DFT results

formula; symmetry; system; functional; remark; result
Cd1 Mg5 Se6; Cm; -; HSE06 hybrid DFT; -; V/N 26.8 Å³ per atom
Ba3MgN2O; P4/mmm; -; r2SCAN meta-GGA; -; V/N 23.0 Å³ per atom
MoSi2-type Ti2Pd; I4/mmm; -0.75% uniaxial strain along [100]; DFT (PBEsol); without LO-TO splitting; highest phonon wavenumber at q = 0 (without LO–TO splitting) 320 cm-1
S4 Se1 Sn5; R-3m; -; HSE06 hybrid DFT; -; V/N 25.0 Å³ per atom